DFT results

HISS run on hexagonal CrNi5(10-10) slab (P-62m), 3.7 Å thick finished: DOS within ~0.2 eV of EF = 0.195 states/eV per atom, spin polarisation near the Fermi level = 24.43 %, maximum site-projected spin moment = 3.571 μ_B
r²SCAN run on tetragonal Pd26Ta9Zn (I4/mmm) finished: lattice parameter a = 11.70 Å, cell parameter along the c axis = 7.979 Å
LDA run on monoclinic C3N6Y2 (C2/m), germanium incorporated on the nitrogen sublattice (Ge_{N}) (site 3 of 3), 1 out of 18 (remark: doubtful: it includes the strain energy of another functional's geometry) finished: substitution energy = 6.43 eV
r²SCAN run on tetragonal AuLaO(1 0 1) slab (P4/nmm), 10.6 Å thick finished: ionization potential (IP) = 4.23 eV
r2SCAN+SOC run on tetragonal HfNiPtZn (I-4m2), scandium incorporated on the hafnium sublattice (Sc_{Hf}), 1 out of 8 (remark: doubtful: it includes the strain energy of another functional's geometry) finished: substitution energy = -0.23 eV
r2SCAN+D3(BJ) run on trigonal Cl2Fr3H (P-3m1), barium incorporated on the francium sublattice (Ba_{Fr}) (next to 3 Cl and 3 H), 1 out of 12 (remark: doubtful: the cell, or its vacuum, may be too small for this result) finished: theoretical widest DOS gap near the Fermi level EF = 2.523 eV, theoretical energy gap between occupied and unoccupied states = 0.052 eV
r²SCAN run on rhombohedral K4Sb2Zn (R-3m) finished: atomic volume = 42.8 Å3/atom
HISS run on tetragonal Mn4Nb5Ru(1 1 0) slab (P4/mmm), 4.3 Å thick (remark: doubtful: it includes the strain energy of another functional's geometry) finished: surface energy σ = 1.74 J/m2
r²SCAN run on triclinic IrMgRuScZn2 (P1) finished: mean Sc–neighbor distance (12 nearest neighbors) = 2.826 Å
PBEsol+DMFT run on hexagonal CoMg2Sn (P63/mmc) finished: largest screened d-shell local moment in the paramagnetic phase = 0.202 μ_B, largest instantaneous d-shell magnetic moment = 1.323 μ_B, mass enhancement m*/m = 1.373
r²SCAN run on Ca2AuCu (P4/mmm), Ag substituting for Cu, 1 in 8 finished: substitution energy = -0.57 eV
rVV10 run on monoclinic Mn2S6Ta (C2/m), neutral hydrogen in an interstitial position (H_{i}), calculated in a cell of 27 atoms finished: DOS within ~0.4 eV of EF = 0.370 states/eV per atom, spin polarisation near the Fermi level = -69.76 %, total magnetization of the cell = 14.39 μ_B, maximum site-projected spin moment = 2.524 μ_B
MACE-MPA-0 (machine-learned potential) run on orthorhombic CoFe2Ni (Pmmm) finished: E_f = 0.00 eV per atom
GGA-PBEsol run on Zr4NbCN4 (R-3m), neutral B interstitial, 30-atom cell (remark: doubtful: it relaxed to a cell whose proportions differ from the given one's by over 8%) finished: DOS within ~0.4 eV of EF = 0.309 states/eV per atom
AM05 run on rhombohedral Al5As5In2P2 (R3m) (remark: doubtful: it includes the strain energy of another functional's geometry) finished: E_f = -0.36 eV per atom
HSE run on In2Ga3BAs6 (Pmm2), neutral In vacancy (site 1 of 2), 24-atom cell, from the pure elements (remark: doubtful: it includes the strain energy of another functional's geometry) finished: formation energy = 3.05 eV